Calculated properties

When orthorhombic Pca2_1 Hf₀.₅Zr₀.₅O₂ with Al and Ge on 6.25% and 3.12% of the cation sites and compensating V_O on 1.56% of the O sites (0 GPa, Zr₁₅Hf₁₄Al₂GeO₆₃ quasirandom supercell, single configuration, single domain, 1-axis on the long axis, 3-axis on the polarization vector as defined from cubic fluorite) is calculated with HSE06 hybrid DFT (remark: not checked against measurements; the polar phase is strongly distorted; uncertain, as one strain is very soft), the piezoelectric strain coefficient d33 is -1.8 pm/V, the piezoelectric strain coefficient d31 is -7.6 pm/V, the piezoelectric strain coefficient d32 is -1.7 pm/V, the piezoelectric strain coefficient d15 is -9.4 pm/V and the piezoelectric strain coefficient d24 is 11.1 pm/V.
We ran GGA-PBEsol on Pca2₁ ZrO₂ with 18.8% Sn on the cation sites (0 GPa, Zr₂₆Sn₆O₆₄ quasirandom supercell, single configuration, single domain, 1-axis on the long axis, 3-axis on the polarization vector as defined from cubic fluorite) (remark: not checked against measurements; uncertain, as one strain is very soft) and found that its piezoelectric strain coefficient d33 is -5.8 pm/V, its piezoelectric strain coefficient d31 is -14.9 pm/V, its piezoelectric strain coefficient d32 is -1.6 pm/V, its piezoelectric strain coefficient d15 is -9.5 pm/V and its piezoelectric strain coefficient d24 is 5.0 pm/V.
When polar Pca2₁ Hf₀.₅Zr₀.₅O₂ containing Ba on 6.25% of cation sites together with compensating O-site vacancies on 3.12% of O sites (0 GPa, Hf₁₅Zr₁₅Ba₂O₆₂ quasirandom supercell, single configuration, single domain, 1-axis on the long axis, 3-axis on the polarization vector as defined from cubic fluorite) is calculated with HSE06 hybrid DFT (remark: not checked against measurements), the piezoelectric strain coefficient d33 is -2.0 pm/V, the piezoelectric strain coefficient d31 is -3.9 pm/V, the piezoelectric strain coefficient d32 is -4.5 pm/V, the piezoelectric strain coefficient d15 is -7.9 pm/V, the piezoelectric strain coefficient d24 is 4.1 pm/V and the d33,f of a substrate-clamped film along the c axis is -4.27 pm/V.
We ran r²SCAN+rVV10 on wurtzite AlN with Zn on 12.5% of the cation sites and Sn on 12.5% of the cation sites (stress-free, one quasi-random Al36Zn6Sn6N48 cell, single domain) (remark: this method missed its lab check) and found that its piezoelectric strain coefficient d33 is 5.8 pm/V, its piezoelectric strain coefficient d31 is -2.5 pm/V, its piezoelectric strain coefficient d15 is -3.7 pm/V and its d33,f of a substrate-clamped film along the c axis is 4.24 pm/V.
When wurtzite Al₀.₇₅Sc₀.₂₅N doped with Zn on 6.25% of cation sites and charge-compensated by vacancies on 2.08% of the N sites (zero stress, single Al₃₃Sc₁₂Zn₃N₄₇ SQS, monodomain state) is calculated with GGA-PBEsol (remark: the same calculation in r2SCAN+rVV10 missed its lab check), the piezoelectric strain coefficient d33 is 16.6 pm/V, the piezoelectric strain coefficient d31 is -6.2 pm/V, the piezoelectric strain coefficient d15 is -3.6 pm/V and the d33,f of a substrate-clamped film along the c axis is 9.84 pm/V.
When polar Pca2₁ Hf₀.₅Zr₀.₅O₂ containing Y on 18.8% of cation sites together with compensating O-site vacancies on 4.69% of O sites (0 GPa, Hf₁₃Zr₁₃Y₆O₆₁ quasirandom supercell, single configuration, single domain, 1-axis on the long axis, 3-axis on the polarization vector as defined from cubic fluorite) is calculated with r²SCAN+rVV10 (remark: not checked against measurements; the polar phase is strongly distorted; a more distorted form of the stress-free polar phase is lower; functionals disagree widely), the piezoelectric strain coefficient d33 is -1.7 pm/V and the d33,f of a substrate-clamped film along the c axis is -1.96 pm/V.
When polar orthorhombic (Pca21) Hf0.5Zr0.5O2 with Ga on 12.5% of the cation sites and Ta on 12.5% of the cation sites (stress-free, one quasi-random Hf12Zr12Ga4Ta4O64 cell, single domain, axis 1 the long one and 3 along the polarization as counted from fluorite) is calculated with r²SCAN+rVV10 (remark: not checked against measurements; uncertain, as one strain is very soft; functionals disagree widely), the piezoelectric strain coefficient d33 is -2.6 pm/V.
When Gd-doped wurtzite GaN with Gd on 4.17% of cation sites (zero stress, single Ga₄₆Gd₂N₄₈ SQS, monodomain state) is calculated with GGA-PBEsol (remark: the same calculation in r2SCAN+rVV10 missed its lab check), the piezoelectric strain coefficient d33 is 3.4 pm/V, the piezoelectric strain coefficient d31 is -1.7 pm/V, the piezoelectric strain coefficient d15 is -3.6 pm/V and the d33,f of a substrate-clamped film along the c axis is 2.41 pm/V.